Compound	Space group	System	Theory	Remark	Result
V2GaO6	C2/m	-	TPSS	-	N(E) within ~0.2 eV of E_F 0.348 states/eV per atom; spin polarisation of the electronic states near the Fermi level 98.74 %; maximum site-projected spin moment 0.507 μB
Al₃Ti₃Co₂	No. 47	lattice parameters set to Co₂Cu₃Al₃ values	SOGGA	-	N(E) within ~0.2 eV of E_F 0.550 states/eV per atom
NiRuVSi₃	No. 25	-	r2SCAN	-	N(E) within ~0.2 eV of E_F 0.430 states/eV per atom
ordered In₀.₈Al₀.₂P₀.₂Sb₀.₈	No. 160	-	vdW-DF-cx	-	N(E) within ~0.2 eV of E_F 0.049 states/eV per atom
PtRu	No. 123	+2.25% [001]/[100] shear strain	HSE06	-	N(E) within ~0.2 eV of E_F 0.897 states/eV per atom; ⟨v_F⟩ 7.379 10⁵ m/s; strain energy per atom 5.052 meV atom⁻¹; shear stress τ 4.942 GPa
Pt₄TaLa₂Si₃	No. 115	-	r2SCAN+SOC	-	N(E) within ~0.2 eV of E_F 0.587 states/eV per atom
CoLaGe₃	No. 107	-	optB86b-vdW+U+SOC	-	N(E) within ~0.2 eV of E_F 0.371 states/eV per atom
Sn₃In₃Pd₄	No. 156	-	PBEsol	doubtful	N(E) within ~0.2 eV of E_F 0.350 states/eV per atom